| compound | system | theory | remark | result |
|---|---|---|---|---|
| the reaction SiH3Cl* → SiH2Cl* + H* on Ni/Si-terminated NiSi(111) precovered with 1.9 acac per nm² | 1.54 nm² cell, acac: acetylacetonate | harmonic transition-state theory on RPBE//rev-vdW-DF2 | getting through the layer probably has a higher barrier; the reactant is unbound in this method, so this means little | decadic logarithm of the forward rate coefficient in s⁻¹ at 200 °C 9.8; decadic logarithm of the forward rate coefficient in s⁻¹ at 300 °C 10.2; decadic logarithm of the forward rate coefficient in s⁻¹ at 400 °C 10.5 |
| amorphous InGaZnO4 of low density (4.75 g/cm³) | O atom (neighbours Zn at 1.85 Å (which has 3 O), Zn at 1.93 Å (4 O), In at 2.04 Å (4 O); 2.91 Å from the defect) at an O vacancy (charge 0; the missing O was bonded to 1 In and 1 Ga; nearest metals In at 1.6 Å, Ga at 1.6 Å, In at 3.2 Å, Zn at 3.6 Å and Ga at 3.8 Å), 1 eV broadening, energy scale calibrated to ZnO's measured peak | LAK with a full core hole on r²SCAN geometries | not checked against measurements; a learned potential made the glass | O K-edge absorption intensity at the top of peak 1 of 3 (as a cross section) 1.31 Mb; O K-edge XAS peak cross-section (peak 2 of 3) 0.60 Mb; O K-edge XAS peak height (absolute cross section, 3rd of 3 peaks) 0.45 Mb |